| crystal | symmetry | system | functional | remark | result |
|---|---|---|---|---|---|
| MnP-type PW | No. 62 | - | rSCAN | - | density of electronic states g(E) within roughly 0.2 eV on either side of the Fermi level 0.357 states/eV per atom |
| TaGe2 | P6222 | - | optB88-vdW | - | density of electronic states g(E) within roughly 0.2 eV on either side of the Fermi level 0.374 states/eV per atom |
| GeSn | No. 51 | - | PBE+D3(BJ) | doubtful | density of electronic states g(E) within roughly 0.2 eV on either side of the Fermi level 0.096 states/eV per atom |
| Br$_2$PRbTi | No. 187 | - | DFT-PBEsol | - | density of electronic states g(E) within roughly 0.2 eV on either side of the Fermi level 0.264 states/eV per atom; G$_{Hill}$ 8.59 GPa; VRH Young's modulus 24.05 GPa; C$_{11}$ 51.31 GPa; C$_{12}$ 49.69 GPa; C$_{13}$ 18.41 GPa |
| CNbTa(11-20) slab | No. 156 | 6.3-Å-thick slab | DFT-PBE | - | density of electronic states g(E) within roughly 0.2 eV on either side of the Fermi level 0.944 states/eV per atom |
| LaIrGe3 | I4mm | (100) surface, 11.2 Å film | rev-vdW-DF2 | - | density of electronic states g(E) within roughly 0.2 eV on either side of the Fermi level 0.362 states/eV per atom |
| CoPdSi$_2$ | No. 11 | - | AM05 | - | density of electronic states g(E) within roughly 0.2 eV on either side of the Fermi level 0.324 states/eV per atom |
| CuNiZn$_2$(110) slab | No. 47 | 8.4-Å-thick slab | LDA (VWN) | doubtful | density of electronic states g(E) within roughly 0.2 eV on either side of the Fermi level 0.406 states/eV per atom |